First-principles data

- NbOI2 (space group No. 5): r2SCAN + SOC (remark: The undoped crystal's own electrons and holes change the coefficient by 10 μV/K or more up to 10¹⁹ per cm³ at 900 K, and the second set's often at heavier doping and lower temperature too. Those values, of which some even have their sign reversed, hang on the gap, and on giving electrons and holes the same relaxation time. r2SCAN usually makes a gap too narrow. HSE06 gives these bands a gap of 1.61 eV) carrier concentration n = p in the undoped material at 600 K 1.8e+16 cm^-3, carrier concentration n = p in the undoped material at 900 K 9.2e+17 cm^-3
- Sr3SnTe4 (space group No. 123): r2SCAN + SOC (remark: The undoped crystal's own electrons and holes change the coefficient by 10 μV/K or more up to 10¹⁸ per cm³ at 900 K, and the second set's often at heavier doping and lower temperature too. Those values hang on the gap, and on giving electrons and holes the same relaxation time. r2SCAN usually makes a gap too narrow. HSE06 gives these bands a gap of 1.06 eV) carrier concentration n = p in the undoped material at 600 K 8.2e+15 cm^-3, carrier concentration n = p in the undoped material at 900 K 2.6e+17 cm^-3
- BaAg2SnS4 (space group No. 23): r2SCAN + SOC (remark: The undoped crystal's own electrons and holes change the coefficient by 10 μV/K or more up to 10¹⁸ per cm³ at 900 K, and the second set's often at heavier doping and lower temperature too. Those values hang on the gap, and on giving electrons and holes the same relaxation time. r2SCAN usually makes a gap too narrow. HSE06 gives these bands a gap of 1.38 eV) carrier concentration n = p in the undoped material at 600 K 7.6e+15 cm^-3, carrier concentration n = p in the undoped material at 900 K 2.1e+17 cm^-3
- B3 ZnO: r2SCAN + SOC (remark: The undoped crystal's own electrons and holes change the coefficient by 10 μV/K or more up to 10¹⁸ per cm³ at 900 K, and the second set's often at heavier doping and lower temperature too. Those values hang on the gap, and on giving electrons and holes the same relaxation time. r2SCAN usually makes a gap too narrow. HSE06 gives these bands a gap of 2.39 eV) carrier concentration n = p in the undoped material at 600 K 1.1e+15 cm^-3, carrier concentration n = p in the undoped material at 900 K 8e+16 cm^-3
- Sr3In5 (space group Cmcm): HSE06 + SOC carrier concentration n = p in the undoped material at room temperature 2.2e+21 cm^-3, carrier concentration n = p in the undoped material at 600 K 2.2e+21 cm^-3, carrier concentration n = p in the undoped material at 900 K 2.2e+21 cm^-3
- Sr2MgBiSb (space group Cmc21): HSE06 + SOC carrier concentration n = p in the undoped material at 600 K 6e+15 cm^-3, carrier concentration n = p in the undoped material at 900 K 2.1e+17 cm^-3
- Si2Te (space group No. 63): HSE06 + SOC carrier concentration n = p in the undoped material at room temperature 5e+18 cm^-3, carrier concentration n = p in the undoped material at 600 K 2.1e+19 cm^-3, carrier concentration n = p in the undoped material at 900 K 4.5e+19 cm^-3
- BaRh2Si9 (space group No. 15): r2SCAN + SOC (remark: The undoped crystal's own electrons and holes change the coefficient by 10 μV/K or more up to 10¹⁹ per cm³ at 300 K, up to 10²⁰ at 600 K and up to 10²⁰ at 900 K, and the second set's often at heavier doping and lower temperature too. Those values hang on the gap, and on giving electrons and holes the same relaxation time. HSE06 gives these bands a gap of 0.33 eV) carrier concentration n = p in the undoped material at room temperature 2e+18 cm^-3, carrier concentration n = p in the undoped material at 600 K 2.6e+19 cm^-3, carrier concentration n = p in the undoped material at 900 K 8.3e+19 cm^-3
- CaBi2Te4 (space group No. 166): r2SCAN + SOC (remark: The undoped crystal's own electrons and holes change the coefficient by 10 μV/K or more up to 10¹⁸ per cm³ at 300 K, up to 10¹⁹ at 600 K and up to 10²⁰ at 900 K, and the second set's often at heavier doping and lower temperature too. Those values, of which some even have their sign reversed, hang on the gap, and on giving electrons and holes the same relaxation time. r2SCAN usually makes a gap too narrow. HSE06 gives these bands a gap of 0.16 eV) carrier concentration n = p in the undoped material at room temperature 5.1e+17 cm^-3, carrier concentration n = p in the undoped material at 600 K 4.8e+18 cm^-3, carrier concentration n = p in the undoped material at 900 K 1.6e+19 cm^-3
- BeSiSb2 (space group No. 122): r2SCAN + SOC (remark: The undoped crystal's own electrons and holes change the coefficient by 10 μV/K or more up to 10¹⁸ per cm³ at 600 K and up to 10¹⁹ at 900 K, and the second set's often at heavier doping and lower temperature too. Those values hang on the gap, and on giving electrons and holes the same relaxation time. r2SCAN usually makes a gap too narrow. HSE06 gives these bands a gap of 0.73 eV) carrier concentration n = p in the undoped material at room temperature 1.8e+15 cm^-3, carrier concentration n = p in the undoped material at 600 K 4e+17 cm^-3, carrier concentration n = p in the undoped material at 900 K 3.4e+18 cm^-3
- Sr3BiAs (space group No. 59): r2SCAN + SOC (remark: The undoped crystal's own electrons and holes change the coefficient by 10 μV/K or more up to 10¹⁹ per cm³ at 900 K, and the second set's often at heavier doping and lower temperature too. Those values hang on the gap, and on giving electrons and holes the same relaxation time. r2SCAN usually makes a gap too narrow. HSE06 gives these bands a gap of 0.89 eV) carrier concentration n = p in the undoped material at 600 K 2.2e+16 cm^-3, carrier concentration n = p in the undoped material at 900 K 8.4e+17 cm^-3
- Cu2BeSiTe4 (space group No. 121): HSE06 + SOC carrier concentration n = p in the undoped material at room temperature 2.5e+13 cm^-3, carrier concentration n = p in the undoped material at 600 K 4.2e+16 cm^-3, carrier concentration n = p in the undoped material at 900 K 7.7e+17 cm^-3
- AgCuCdSiSe4 (space group No. 82): r2SCAN + SOC (remark: The undoped crystal's own electrons and holes change the coefficient by 10 μV/K or more up to 10¹⁸ per cm³ at 600 K and up to 10¹⁹ at 900 K, and the second set's often at heavier doping and lower temperature too. Those values, of which some even have their sign reversed, hang on the gap, and on giving electrons and holes the same relaxation time. r2SCAN usually makes a gap too narrow. HSE06 gives these bands a gap of 1.32 eV) carrier concentration n = p in the undoped material at 600 K 4.7e+16 cm^-3, carrier concentration n = p in the undoped material at 900 K 8.6e+17 cm^-3
- YMgInS4 (space group No. 74): r2SCAN + SOC (remark: The undoped crystal's own electrons and holes change the coefficient by 10 μV/K or more up to 10¹⁸ per cm³ at 900 K, and the second set's often at heavier doping and lower temperature too. Those values hang on the gap, and on giving electrons and holes the same relaxation time. r2SCAN usually makes a gap too narrow. HSE06 gives these bands a gap of 1.69 eV) carrier concentration n = p in the undoped material at 600 K 4.4e+14 cm^-3, carrier concentration n = p in the undoped material at 900 K 4.2e+16 cm^-3
- YWC2 (space group No. 62): r2SCAN + SOC (remark: The undoped crystal's own electrons and holes change the coefficient by 10 μV/K or more up to 10²¹ per cm³ at 300 K, up to 10²¹ at 600 K and up to 10²¹ at 900 K, and the second set's often at heavier doping and lower temperature too. Those values, of which some even have their sign reversed, hang on the overlap, and on giving electrons and holes the same relaxation time. r2SCAN can close a real gap. HSE06 gives these bands no gap) carrier concentration n = p in the undoped material at room temperature 1.9e+21 cm^-3, carrier concentration n = p in the undoped material at 600 K 2.1e+21 cm^-3, carrier concentration n = p in the undoped material at 900 K 2.3e+21 cm^-3
- IrN2 (space group P21/c): HSE06 + SOC carrier concentration n = p in the undoped material at 600 K 5.1e+15 cm^-3, carrier concentration n = p in the undoped material at 900 K 4.1e+17 cm^-3